Calculated properties

1. Cu2Al2Se3Te in C2: OFR2 formation energy -0.6 eV per atom
2. SnSe in P6₃mc: r2SCAN+rVV10 formation energy -0.4 eV per atom [observed: SnSe (Pnma): formation enthalpy -88.7 kJ/mol (298.15 K)]